First-principles data

RbV3Sb5 (P6/mmm) by PBEsol => crystallographic density D_x 6.01 g cm⁻³, electronic density of states at the Fermi level N(E_F) 0.73 per eV per atom
TaCrB3 (Cmcm, no. 63), no spin by PBE => crystallographic density D_x 9.84 g cm⁻³, cohesive energy (E_coh) 6.80 eV atom⁻¹, electronic density of states at the Fermi level N(E_F) 0.49 per eV per atom
Ra2AgO4 (I4/mmm, no. 139) by r²SCAN => crystallographic density D_x 8.63 g cm⁻³, decomposition energy ΔE_d (compound minus competing phases) 42 meV/atom, cohesive energy (E_coh) 4.11 eV atom⁻¹, electronic density of states at the Fermi level N(E_F) 0.12 per eV per atom
Pd2Si (P-62m, no. 189) by r²SCAN => crystallographic density D_x 9.45 g cm⁻³, decomposition energy ΔE_d (compound minus competing phases) -102 meV/atom, cohesive energy (E_coh) 4.97 eV atom⁻¹, electronic density of states at the Fermi level N(E_F) 0.19 per eV per atom; vs expt.: density 9.46 g/cm³ (hexagonal, large cell)
KTlFe2O4 (R-3) by r²SCAN+U => crystallographic density D_x 5.43 g cm⁻³, decomposition energy ΔE_d (compound minus competing phases) 5 meV/atom
Mg2BeN2 (Ibam) by r²SCAN => crystallographic density D_x 3.11 g cm⁻³, cohesive energy (E_coh) 4.26 eV atom⁻¹
Na3AuS2 (R-3c, no. 167) by r²SCAN+rVV10 => crystallographic density D_x 4.02 g cm⁻³, decomposition energy ΔE_d (compound minus competing phases) -19 meV/atom, cohesive energy (E_coh) 3.26 eV atom⁻¹
GdHS (P-6m2) by PBE => crystallographic density D_x 6.70 g cm⁻³, decomposition energy ΔE_d (compound minus competing phases) -116 meV/atom, cohesive energy (E_coh) 4.55 eV atom⁻¹
Cs6BiTeF (F-43m, no. 216) by r²SCAN => crystallographic density D_x 4.65 g cm⁻³, decomposition energy ΔE_d (compound minus competing phases) 66 meV/atom, cohesive energy (E_coh) 2.28 eV atom⁻¹, electronic density of states at the Fermi level N(E_F) 0.03 per eV per atom
KHSO4 (Pna21, no. 33) by r²SCAN => crystallographic density D_x 2.43 g cm⁻³, decomposition energy ΔE_d (compound minus competing phases) 12 meV/atom, cohesive energy (E_coh) 4.16 eV atom⁻¹; vs expt.: KHSO4 (mercallite, Pbca): density 2.322 g/cm³
FeSbSe (Pmn21) by r²SCAN => crystallographic density D_x 7.53 g cm⁻³, decomposition energy ΔE_d (compound minus competing phases) 128 meV/atom, cohesive energy (E_coh) 3.39 eV atom⁻¹, electronic density of states at the Fermi level N(E_F) 0.05 per eV per atom; vs expt.: FeSbSe (arsenopyrite type, P21/c): density 7.65 g/cm³ (298 K, X-ray density)
Sr2FeO3Br (P4/nmm) by PBE => crystallographic density D_x 4.66 g cm⁻³, decomposition energy ΔE_d (compound minus competing phases) -12 meV/atom, cohesive energy (E_coh) 4.90 eV atom⁻¹